| compound | space group | functional | V/N [Å3/atom] |
|---|---|---|---|
| NiCu3 | I4/mmm, no. 139 | EAM (force field) | 12 |